With DFT-r2SCAN, we obtain for the 99Ru Mössbauer spectrum of OsRu₂Ba₃O₉ (space group R3̄m, No. 166) a δ(Ru) relative to metallic Ru of -0.43 mm/s, a Ru quadrupole coupling constant of 0.15 mm/s, a V_zz at the Ru nucleus of 1.90 ×10²¹ V/m² and an EFG asymmetry (Ru) of 0.00.
With DFT-r2SCAN, we obtain for Cr3Sn2Se8 (space group C2/m) an E_form of -0.63 eV atom⁻¹.
With DFT-r2SCAN, we obtain for Hf3Zr3PtBi2 (space group P-62m) a K_0 of 122 GPa.
With DFT-r2SCAN, we obtain for GaAu₅Eu (space group I4̄m2, No. 119) a nearest-neighbour bond length d(Au–Ga) of 2.65 angstrom, a minimum Au–Au interatomic distance of 2.80 angstrom and a nearest-neighbour bond length d(Eu–Au) of 3.10 angstrom.
Calculations on FeTbSi (space group P4/nmm, No. 129) with DFT-r2SCAN yield a Tb 5d projected DOS at the Fermi level (states/eV per Tb atom) of 0.96, a Fe 3d projected DOS at the Fermi level (states/eV per Fe atom) of 0.96 and a Si 3p projected DOS at the Fermi level (states/eV per Si atom) of 0.16.
Calculations on AlZn₃Pt₁₂ (space group P4/mmm, No. 123) with DFT-r2SCAN yield a G of 81.9 GPa, a Young's modulus E of 221 GPa, a Poisson ratio (ν) of 0.35, a theoretical density of 18 g/cm3, a B of 239 GPa and a universal anisotropy index A^U of 0.58.
Calculations on VSn₂NaBr₈ (space group P2/m, No. 10) with r2SCAN+U+rVV10 shifted to the HSE06 gap yield an index of refraction at 5° to the a-axis for a wavelength of 589 nm of 2.30, a n (E ∥ b, λ = 589 nm) of 2.28 and a refractive index at 589 nm approximately along c* of 2.47.
Calculations on AgPd₂Sr (space group R3̄m, No. 166) with DFT-r2SCAN yield an unscreened free-electron (Drude) plasma energy of 3.43 eV, a ħω of the lowest plasmon of 7.14 eV, a −ε_1/ε_2 at 633 nm of 0.16, a solar absorptance α_s (opaque) of 45 %, a fraction of daylight transmitted by a 10-nm-thick film of 26 % and a spectral width of the indefinite-permittivity range of 0.00 eV.
With DFT-HSE06, we obtain for NiB₂F₈ (space group C2/c, No. 15) a largest sphere-integrated Ni moment magnitude of 1.77 Bohr magnetons.
Calculations on Ir₂Co₅ (space group C2/m, No. 12) with DFT-r2SCAN yield a 46 component of the elastic stiffness tensor in Voigt notation of 0.3 GPa.
With DFT-r2SCAN, we obtain for SnNa₂F₄ (space group C2/c, No. 15) a valence-band hole effective mass at an angle of 5° to the reciprocal axis c* of 3.8 m_e, a hole effective mass at 5° from the a axis of 8.8 m_e and a hole effective mass along [010] of 10 m_e.
With DFT-r2SCAN, we obtain for SnV₄C₂As (space group P6̄m2, No. 187) a reflectivity at 450 nm of 45 %, a reflectivity at 550 nm of 50 %, a reflectivity at 633 nm of 52 % and a reflectivity at 650 nm of 52 %.
With DFT-r2SCAN, we obtain for ordered AuIn₀.₅Al₀.₅ (space group P2₁/m, No. 11) a V/N of 19.0 Å³/atom.
Calculations on ZnAu₆Ba₂Si (space group Fm3̄m, No. 225) with DFT-r2SCAN yield a V_zz at the Ba nucleus of 0.00 ×10²¹ V/m², a V_zz at the Zn nucleus of 0.00 ×10²¹ V/m² and a V_zz at the Si nucleus of 0.00 ×10²¹ V/m².
Calculations on Si₂H₆Se (space group P4₃2₁2, No. 96) with r2SCAN+rVV10 yield a VB1–VB2 splitting of 0.00 eV.
Calculations on Y₃Te₂S (space group I4/mmm, No. 139) with r2SCAN+rVV10 yield a Re ε_r at 633 nm wavelength of -2.6 and an imaginary permittivity ε″ at 633 nm of 6.6.
Calculations on C₁₄H₂₄F₄N₄Ti (space group P1̄, No. 2) with r2SCAN+rVV10 yield a nearest-neighbour bond length d(H–C) of 1.08 angstrom, a nearest-neighbour bond length d(N–C) of 1.35 angstrom, a minimum C–C interatomic distance of 1.36 angstrom and a nearest-neighbour bond length d(Ti–F) of 1.85 angstrom.
With DFT-r2SCAN, we obtain for Y6AuSe3S2 (space group C2/m) an Im ε_inter at ħω = 3 eV of 3.9 and an Im ε_inter at ħω = 5 eV of 4.7.
Calculations on TlAuI₄O₁₂ (space group C2, No. 5) with r2SCAN shifted to the HSE06 gap yield a direct-transition absorption onset at α = 1 × 10⁴ cm⁻¹ of 3.37 eV, a calculated energy difference ΔE (absorption onset minus band gap) of 0.21 eV, a direct-transition absorption onset at α = 10 × 10⁴ cm⁻¹ of 3.85 eV, a 589 nm absorption coefficient due to k-conserving transitions of 0.00 per μm and an ideal solar conversion efficiency of a 0.5 micron thick PV cell without phonon-assisted absorption of 1.7 %.
With DFT-r2SCAN, we obtain for ScIr5Ga4 (space group P4/mmm) an Im ε_inter at ħω = 3 eV of 14 and an Im ε_inter at ħω = 5 eV of 10.
With DFT-r2SCAN, we obtain for Ir₈Ca₃B₆ (space group Fmmm, No. 69) an Im ε_inter at ħω = 3 eV of 14 and an Im ε_inter at ħω = 5 eV of 8.3.
With DFT-r2SCAN, we obtain for InRhLu (space group Pnma, No. 62) a density of states at the Fermi level of 0.44 per eV per atom.
With DFT-r2SCAN, we obtain for Ca2Cu4GeSi3 (space group P-4m2) a spectral width of the indefinite-permittivity range of 0.00 eV and a mean interband ε″ (800–2500 nm) of 23.
With DFT-r2SCAN, we obtain for Cd₂PbTl₃F₉ (space group P3̄m1, No. 164) an n-type DOS effective mass of 3.1 m_e, an effective density of states for electrons at T = 300 K of 1.4e+20 cm^-3, an energy separation between the two lowest conduction bands of 0.00 eV, a valence-band hole effective mass of 1.6 m_e, a hole DOS effective mass of 2.3 m_e and a valence-band effective DOS at 300 K of 9e+19 cm^-3.